2H-TaSe2 (space group P63/mmc), wavelength: 775, thickness: 10 by r2SCAN -> reflectivity difference ΔR between polarisations at λ = 775 nm 5 points